amorphous Si<sub>3</sub>N<sub>4</sub> with 4.3 NH<sub>2</sub> and 4.3 NH per 100 Å² of surface, reaction N-[C6H12BO2]* + HfCl4 → N-HfCl3* + [C6H12BO2]Cl at a full inhibitor layer of pinacolborane (bound by HBpin + H* → BC6H12O2* + H2; 1.7 per nm²), in-plane cell area 1.16 nm² / optB88-vdW//r²SCAN+rVV10 (remark: not checked against measurements; its edge-sharing tetrahedra may be unusually reactive; one patch of a glass that a learned potential made; the slab has a lower form) / reaction energy to the adsorbed products, relative to the separated reactants -1.21 eV / reaction energy between isolated reactants and isolated products 0.03 eV
bare TiN(100) slab, reaction Mo(CO)6 → Mo(CO)5* + CO* at a full inhibitor layer of 1-hexyne (bound by BuCCH → C6H9* + ½ H2; 5.6 per nm²), less one molecule per cell,, in-plane cell area 1.78 nm² / r²SCAN+rVV10 (remark: not checked against measurements) / reaction energy to the adsorbed products, relative to the separated reactants 0.06 eV
Si(100)(2×1) saturated with one NH<sub>2</sub>/H pair per dimer (all NH<sub>2</sub> on one side of the row), reaction N-H* + Hf(NEtMe)4 → N-Hf(NEtMe)3* + HNEtMe (Hf(NEtMe)4 = tetrakis(ethylmethylamido)hafnium), in-plane cell area 1.18 nm² / ωB97M-V//r²SCAN+rVV10 (remark: not checked against measurements) / reaction energy to the adsorbed products, relative to the separated reactants -1.49 eV / reaction energy between isolated reactants and isolated products -0.67 eV / gaseous product desorption energy 0.83 eV
hydroxylated monoclinic HfO2(-111), with 2.3 terminal OH and 2.3 bridging OH per nm², reaction [C6H6N]* + HfCl4 → Cl* + [C6H6N]HfCl3 at a full inhibitor layer of aniline (bound by aniline + OH* → C6H6N* + H2O; 4.6 per nm²), 1.31 nm² cell / HSE06-D3(BJ)//r²SCAN+rVV10 (remark: not checked against measurements) / reaction energy to the adsorbed products, relative to the separated reactants -0.48 eV / reaction energy between isolated reactants and isolated products 0.36 eV